Simulation summary

Task: estimate the r2SCAN on r2SCAN+rVV10 geometries result for an N atom (in C12H30HfN3; bonded to 2 C and Hf; accepting an H bond from N; one of 3 alike) of the adsorbed product of the step N-H* + Hf(NEt2)4 → N-Hf(NEt2)3* + HNEt2 on β-Si3N4(0001) slab terminated by 6.0 NH2 and 6.0 NH per square nanometer of surface (coverage 0.67 per nm²) (remark: the product may have lower forms).
Answer: Q_Bader of N (ground state) -1.28 e, Bader charge of N with the core hole (hole charge included) -1.20 e, gain in QTAIM electron population of the adsorbate due to the core hole (exaggerates the charge transfer) 0.16 and max–min spread in initial-state N 1s chemical shifts among like atoms 0.22 eV

Q: What does r2SCAN on r2SCAN+rVV10 geometries give for an N atom (bonded to 2 C and Si, and to Al of the surface) of intact adsorbed SiMe3(NMe2) on Al2O3(0001) (α phase, clean surface) (coverage 0.73 per nm²)?
A: The Q_Bader of N (ground state) is -1.58 e, the Bader charge of N with the core hole (hole charge included) is -1.37 e and the gain in QTAIM electron population of the adsorbate due to the core hole (exaggerates the charge transfer) is 0.11.

Q: What does r2SCAN on r2SCAN+rVV10 geometries give for an N atom (bonded to 2 H and N, and to Zn of the surface; donating an H bond to O; one of 2 alike) of intact adsorbed N2H4 on pristine surface of amorphous InGaZnO4 (coverage 0.86 per nm²) (remark: one small patch, and a learned potential made the glass)?
A: The Q_Bader of N (ground state) is -0.87 e, the Bader charge of N with the core hole (hole charge included) is -0.95 e, the gain in QTAIM electron population of the adsorbate due to the core hole (exaggerates the charge transfer) is 0.27 and the max–min spread in initial-state N 1s chemical shifts among like atoms is 0.20 eV.

Q: What does r2SCAN on r2SCAN+rVV10 geometries give for an N atom (bonded to H and 2 Si, and to W of the surface) of intact adsorbed SiMe3(NHSiMe3) on bare W(110) (coverage 0.88 per nm²) (remark: at best metastable, as a reacted form is lower)?
A: The Q_Bader of N (ground state) is -1.91 e, the Bader charge of N with the core hole (hole charge included) is -1.59 e and the gain in QTAIM electron population of the adsorbate due to the core hole (exaggerates the charge transfer) is 0.46.

Q: What does r2SCAN on r2SCAN+rVV10 geometries give for an N atom (in N2, which has no bond to the surface; bonded to N; one of 2 alike) of reacted N2O (split into N2 (with no bond to the surface) and O (on Si)) on fluorine-passivated Si(100)-2×1 surface with a single F on every dimer atom (coverage 0.85 per nm²) (remark: other products may be lower; less sure, as electrons probably drifted into a level that the hole pulls down)?
A: The Bader charge of N with the core hole (hole charge included) is -0.44 e and the gain in QTAIM electron population of the adsorbate due to the core hole (exaggerates the charge transfer) is 0.25.

Task: estimate the r2SCAN on r2SCAN+rVV10 geometries result for an N atom (bonded to 2 C and Hf) of intact adsorbed Hf(NMe2)4 on bare Mo(110) slab (coverage 0.89 per nm²) (remark: the hole is probably overscreened in this small cell; a charge-transfer final state, so the main line may lie higher).
Answer: Bader charge of N with the core hole (hole charge included) -1.19 e and gain in QTAIM electron population of the adsorbate due to the core hole (exaggerates the charge transfer) 0.73

Q: What does r2SCAN on r2SCAN+rVV10 geometries give for an N atom (in C11H24HfN3, which has no bond to the surface; bonded to H, 2 C and Hf) of reacted HfCp(NMe2)3 (turned into C11H24HfN3 (with H from the slab, with no bond to the surface)) on Ru(0001) with one fcc-bound H atom per top-layer Ru atom (coverage 0.99 per nm²) (remark: other products may be lower)?
A: The Q_Bader of N (ground state) is -1.23 e.

Task: estimate the DFT-r2SCAN result for a B–F defect pair (B_Ga–F_N) in GaN (charge +2, atom: N with 1 B at 1.52 Å and 3 Ga at 2.03 to 2.04 Å, 1.5 Å from the defect).
Answer: QTAIM atomic charge of N in the ground state -1.82 e and shift in the QTAIM atomic charge of N from its value in the defect-free crystal -0.21 e

Task: estimate the r2SCAN on r2SCAN+rVV10 geometries result for an N atom (in a molecule with no bond to the surface; bonded to H and 2 C; donating an H bond to O) of intact adsorbed pyrrole on α-cristobalite SiO2(101) with 4.9 single silanols per nm² (coverage 0.61 per nm²).
Answer: Q_Bader of N (ground state) -1.35 e, Bader charge of N with the core hole (hole charge included) -1.30 e and gain in QTAIM electron population of the adsorbate due to the core hole (exaggerates the charge transfer) 0.08

Q: What does DFT-r2SCAN give for a vacancy–H defect pair (V_B–H_i) in c-BN (charge -2, atom: N with 3 B at 1.47 to 1.48 Å, 1.7 Å from the defect)?
A: The QTAIM atomic charge of N in the ground state is -2.20 e and the shift in the QTAIM atomic charge of N from its value in the defect-free crystal is -0.01 e.

Task: estimate the r2SCAN on r2SCAN+rVV10 geometries result for an N atom (in N2; bonded to N) of reacted N2O (split into N2 (on Rh) and O (on Rh)) on bare Rh(111) slab (coverage 1.01 per nm²) (remark: other products may be lower).
Answer: Q_Bader of N (ground state) 0.39 e, Bader charge of N with the core hole (hole charge included) -0.63 e and gain in QTAIM electron population of the adsorbate due to the core hole (exaggerates the charge transfer) 0.96

Q: What does DFT-r2SCAN give for a C–N defect pair (C_Ge–N_Ge) in Ge (at the measured lattice, charge -3, atom: N with 1 C at 1.24 Å and 1 Ge at 1.87 Å, part of the defect)?
A: The QTAIM atomic charge of N in the ground state is -1.44 e.